{"compound": "Y3Sc3In2N8", "space_group": "Pm", "system": "Ge substituting for In (site 1 of 2), 1 in 4", "method": "r2SCAN", "energy of substitution [eV]": 1.30}